r2SCAN on HSE06 geometries predicts that the complex formed by interstitial H and a N atom occupying an O lattice site in m-zirconium(IV) oxide (charge -1, spin 1/2, on the O site with 3 Zr at a mean 2.09 Å, about C1 symmetry, nucleus: H with 1 N at 1.03 Å and 2 Zr at 2.41 to 2.49 Å, part of the defect, 2.41 Å from the atom with the most spin) (remark: this charge is never the stable one) has an isotropic ¹H hyperfine coupling a of 5.85 MHz, an axial ¹H hyperfine coupling b (A∥ = a + 2b) of 1.85 MHz and a net spin on the atom (in its Voronoi cell) of 0.011 electrons.
HSE06 on r2SCAN geometries gives a Ga atom (bonded to 4 O; 3.80 Å from the defect) at an O vacancy holding two H (charge +2; as one H on metal and a hydroxyl; the missing O was bonded to 2 In, 1 Ga and 1 Zn; nearest metals Ga at 1.7 Å, Zn at 2.2 Å, In at 2.3 Å, In at 2.3 Å and In at 3.7 Å) in melt-quenched amorphous InGaZnO4 (quench rate 270 K/ps) (remark: such values missed their lab check; a learned potential made the glass) a quadrupole coupling C_Q of ⁷¹Ga of -13.3 MHz.